According to r2SCAN + SOC, CaMnC (space group P4/nmm) has a magnetic anisotropy constant of 1.15 MJ/m³ and a magnetic anisotropy energy of 0.35 meV per magnetic atom.